{"formula": "clean Mo(110)", "case": "reaction Mo(PhEt)2 → C16H19Mo* + H* (by C-H scission; Mo(PhEt)2 = bis(ethylbenzene)molybdenum) at a full inhibitor layer of ethanol (bound by EtOH → C2H5O* + ½ H2; 5.9 per nm²), less one molecule per cell,, A = 1.54 nm² per cell", "xc": "r²SCAN+rVV10", "remark": "not checked against measurements; the inhibitors move aside, over an unknown barrier; the reference layer relaxed to a lower form", "reaction energy with the products still adsorbed, referenced to the separated reactants [eV]": -0.95}
{"formula": "reaction C2H2* + O* → CHC* + OH* on the Rh(111) surface", "xc": "RPBE//rev-vdW-DF2", "remark": "not checked against measurements", "ΔE of reaction with adsorbates at infinite separation [eV]": 0.69}
{"formula": "Cl loss from SiClF2* to give SiF2* and Cl* on the Si-terminated (10-11) facet of hexagonal-phase MoSi2", "xc": "optB88-vdW//rev-vdW-DF2", "remark": "not checked against measurements", "ΔE of reaction with adsorbates at infinite separation [eV]": -0.55}
{"formula": "HF* dissociation to F* and H* on the Co(0001) surface", "xc": "optB88-vdW//rev-vdW-DF2", "remark": "not checked against measurements", "ΔE of reaction with adsorbates at infinite separation [eV]": -0.90}
{"formula": "CoSi(100), Co/Si-terminated: cyclo[CH2CH2CH2CH2CH2]* → cyclo[CH2CH2CH2CH2CH]* + H*", "xc": "r²SCAN+rVV10//rev-vdW-DF2", "remark": "not checked against measurements; the slab's lower magnetic state isn't used", "ΔE of reaction with adsorbates at infinite separation [eV]": 0.03}
{"formula": "the reaction SiCl2I2* → SiCl2I* + I* on Si-terminated Mo3Si(110)", "xc": "r²SCAN+rVV10//rev-vdW-DF2", "remark": "not checked against measurements", "ΔE of reaction with adsorbates at infinite separation [eV]": -0.42}
{"formula": "clean W(110)", "case": "reaction [C2H5O]* + MoCl5 → Cl* + [C2H5O]MoCl4* at a full inhibitor layer of ethanol (bound by EtOH → C2H5O* + ½ H2; 6.7 per nm²), less one molecule per cell,, A = 1.48 nm² per cell", "xc": "rev-vdW-DF2//r²SCAN+rVV10", "remark": "not checked against measurements; the reference layer relaxed to a lower form", "reaction energy with the products still adsorbed, referenced to the separated reactants [eV]": -2.99}
{"formula": "surface reaction NH2_ads + O_ads → NH_ads + OH_ads on Si-terminated C54-TiSi2(111)", "xc": "rev-vdW-DF2", "remark": "not checked against measurements", "ΔE of reaction with adsorbates at infinite separation [eV]": 0.54}